Computed values

* surface reaction CH₃CH(ads) + O(ads) → CH₃C(ads) + OH(ads) on W(110): rev-vdW-DF2 (remark: not checked against measurements) energy change of the surface reaction, each species adsorbed on its own 0.35 eV
* MoS₂ (monolayer), one impact of a neutral 25 eV H atom, incident along the normal, on a line that passes 1.44 Å from S at the top and 1.89 Å from S at the top, slab at 0 K, at the moment of the greatest force on the projectile: r²SCAN+rVV10 on r²SCAN geometries (remark: not checked against measurements; one trajectory, not a mean) potential energy relative to the slab at rest and the projectile at infinity 0.49 eV
* Ru(CH₃)F₄* → RuF₄* + CH₃* on Al-terminated RuAl(100): optB88-vdW//rev-vdW-DF2 (remark: this method puts whole depositions too far uphill) energy change of the surface reaction, each species adsorbed on its own -0.32 eV
* Ti(HI)(NH)I adsorbed on N/Ti-terminated TiN(100): rev-vdW-DF2 d_min(Ti–N), adsorbate Ti to surface N 1.99 Å, shortest bond between an Ti atom of the adsorbate and an Ti atom of the surface 2.81 Å, d_min(I–Ti), adsorbate I to surface Ti 3.10 Å, d_min(N–Ti), adsorbate N to surface Ti 2.04 Å, longest Ti–I bond in the adsorbed species 2.71 Å, I–H bond distance in the adsorbate 1.79 Å
* polar orthorhombic (Pca21) HfO₂ with N on 3.12% of the anion sites and compensating vacancies on 1.56% of the O sites, no external stress, supercell composition Hf₃₂O₆₁N₂: DFT-LDA (remark: not checked against measurements) a 5.178 Å, lattice parameter b 4.980 Å, c 5.016 Å
* an isolated pair of neutral Al and Sc atoms, lowest electronic state found, relative to the separate atoms: scalar-relativistic r²SCAN (remark: not checked against measurements) interatomic potential at 0.45 Å 858.6 eV, interatomic potential at 0.5 Å 633.6 eV, interatomic potential at 0.6 Å 372.6 eV, interatomic potential at 0.7 Å 239.7 eV, interatomic potential at 0.8 Å 164.5 eV, interatomic potential at 0.9 Å 112.1 eV
* a-InZnO (In:Zn = 1:1), O atom (bonded to 2 In and 2 Zn; 3.30 Å from the defect) at an O vacancy holding one H (charge +1; as H on metal; the missing O was bonded to 1 In and 3 Zn; nearest metals Zn at 1.9 Å, Zn at 2.0 Å, Zn at 2.1 Å, Zn at 2.7 Å and In at 3.0 Å): HSE06 on r²SCAN geometries (remark: such values missed their lab check; a learned potential made the glass; includes a lasting rearrangement of the glass) ¹⁷O quadrupole coupling C_Q (eQV_zz/h) 2.57 MHz
* Al₄La in I4/mmm, structure optimized with r2SCAN: HSE06 + Boltzmann transport with a constant mean free path (remark: not checked against measurements) orbital magnetoresistance with the field perpendicular to the current (three-axis average, field × mean free path = 100 T nm) 1.6 %, orbital magnetoresistance with the field perpendicular to the current (three-axis average, field × mean free path = 1000 T nm) 35 %, orbital Δρ∥/ρ0 averaged over three axes at Bℓ = 100 T·nm 0.61 %, orbital Δρ∥/ρ0 averaged over three axes at Bℓ = 1000 T·nm 13 %
* stepped 4H-SiC(000-1) surface with bilayer steps, H-terminated except at the reaction site, reaction H2O(g) → OH* + H* (dissociative adsorption) at two neighbouring atoms of a step's edge (bare Si and bare Si), slab model with a 2.62 nm² lateral cell: r²SCAN+rVV10 (remark: a structure isn't fully relaxed; its electronic state is in doubt) zero-point vibrational contribution to the energy of reaction, with the separated reactants as the zero of energy and the product as the final state 0.07 eV
* ruthenium (0001) bearing a complete H adlayer in the fcc positions, C atom (in C7H20NSi, which has no bond to the surface; bonded to 3 H and Si; C-Si 1.85 Å; one of 2 alike) of reacted SiMe3(NEt2) (turned into C7H20NSi (with H from the slab, with no bond to the surface)), 0.99 nm⁻² coverage: r²SCAN ΔSCF on r²SCAN+rVV10 geometries (remark: not checked against measurements; other products may be lower; the hole is probably overscreened in this small cell; a charge-transfer final state, so the main line may lie higher) core-level C 1s binding-energy shift (relative to C bonded to 3 H and Si in gaseous SiMe3(NEt2), after adding the adsorbate-free surface's work function) 0.97 eV, final-state (screening) part of the C 1s shift (relative to C bonded to 3 H and Si in gaseous SiMe3(NEt2), after adding the adsorbate-free surface's work function) -1.42 eV
* Al2O3 in R-3c, corundum-type structure, in shear on (0001) along [-1100], other stresses relaxed: r²SCAN (remark: past the first instability in r2SCAN) d(Al–O) of the most stretched bond at shear strain γ = 21% 2.377 Å, d(Al–O) of the most stretched bond at shear strain γ = 22.8% 2.437 Å, d(Al–O) of the most stretched bond at shear strain γ = 24.5% 2.504 Å
* TS3 structure on the Si–O cleavage pathway of Si(OSiH₃)₃-OH (a molecular model of SiO₂) reacting with H₃PO₄ in water, 3 further explicit waters, etchant at 1 mol/L, associative path; at this point: Si-O breaks: B3LYP-D4/C-PCM Si-O bond distance (bond to the leaving group) 2.274 Å, magnitude of the imaginary frequency ν‡ 96 cm⁻¹
* non-crystalline Ru₈₀O₂₀, melt-quench model: GGA-PBEsol (remark: a learned potential made the glass) typical nearest-neighbour O–O separation 2.58 Å, typical O-to-nearest-Ru distance 1.98 Å, typical nearest-neighbour Ru–Ru separation 2.50 Å
* clean Cu(111) surface, Cl atom (in Cl3MoO; bonded to Mo, and to 2 Cu of the surface) of the adsorbed product of the step MoOCl4 → MoOCl3* + Cl*, 1.14 nm⁻² coverage: PBEsol ΔSCF on r²SCAN+rVV10 geometries (remark: its lab check passed, but had no case like this; may be in another magnetic state; the product may have lower forms) Cl 2p3/2 core-level binding energy (CLBE, Fermi-level reference, aligned to one measured peak) 198.53 eV
* α-Ga2O3 in R-3c, Y on Ga's site, neutral, 1e20 defects/cm³, averaged over directions: HSE06 (partly with r²SCAN force constants) + T-matrix and Boltzmann transport (remark: the same calculation in r2SCAN missed its lab check) κph at room temperature for a 20 nm phonon-boundary scattering length 5.31 W/(m·K), κph at room temperature for a 100 nm phonon-boundary scattering length 7.82 W/(m·K), κph at room temperature for a 1000 nm phonon-boundary scattering length 11.2 W/(m·K)
* rupture of the Si–N linkage upon OH⁻ attack on Si(NH₂)₃–NHSi(OH)₃ (a molecular model of silicon nitride) in aqueous media, 3 additional explicit water molecules, 1 M etchant, associative mechanism: r²SCAN-D4/SMD//B3LYP-D4 (remark: this method missed its lab check) Gibbs free energy of the reactant complex relative to the separated reactants at 25 °C -10.5 kJ mol⁻¹, Gibbs free energy of the first transition state (Si-O bond formation and H transfer) relative to the separated reactants at 25 °C 38.7 kJ mol⁻¹, relative Gibbs energy of intermediate 1 (adduct, 25 °C, separated reactants = 0) 28.0 kJ mol⁻¹, Gibbs energy ΔG of the 2nd intermediate (addition complex) relative to the infinitely separated reactants at 25 °C -18.2 kJ mol⁻¹, Gibbs free energy of TS3 (2 H transfers) relative to the separated reactants at 25 °C 2.5 kJ mol⁻¹, Gibbs energy of the third reaction intermediate (adduct) minus the summed Gibbs energies of the individual reactants at 25 °C -16.9 kJ mol⁻¹